Q: What does r2SCAN give for BaPtSi3 (space group I4mm)?
A: The G-modulus is 58 GPa and the E-modulus is 145 GPa.

Q: What does r2SCAN+U+rVV10 give for MnCrSi2O6 (space group C2/c)?
A: The net magnetic moment μ is 0.00 Bohr magnetons per atom.

Q: What does HSE06 give for Li4ScMgBi3 (space group C222_1)?
A: The calculated energy gap is 1.56 eV.

Task: estimate the r2SCAN result for AgSbKr2Cl6 (space group Fm-3m).
Answer: average volume per atom 27.7 A^3/atom

Task: estimate the r2SCAN+U result for Rb2KFeF5 (space group Imm2).
Answer: average volume per atom 18.7 A^3/atom

Q: What does HSEsol give for Tl2ZrO3 (space group Cmcm)?
A: The E_f is -1.93 eV per atom.

Q: What does r2SCAN+rVV10 give for MgAlSe2Br (space group P3m1)?
A: The net magnetic moment μ is 0.00 Bohr magnetons per atom.

Task: estimate the PBE result for β-zinc pyrovanadate.
Answer: density 3.97 g/cm^3, energy above the convex hull of competing phases 33 meV/atom and crystal binding energy relative to isolated atoms 5.19 eV per atom

Task: estimate the r2SCAN result for NaMn4O8 (space group C2/m).
Answer: E_f -2.03 eV per atom

Task: estimate the r2SCAN result for wurtzite-derived BeCN2.
Answer: average volume per atom 6.1 A^3/atom

Q: What does HSE06 give for Cs2PtH4 (space group P42/mnm)?
A: The calculated energy gap is 4.39 eV.

Task: estimate the r2SCAN result for MnAlAs2 (space group I-42d).
Answer: density 4.14 g/cm^3, energy above the convex hull of competing phases 188 meV/atom, crystal binding energy relative to isolated atoms 3.49 eV per atom and DOS at EF 0.22 per eV per atom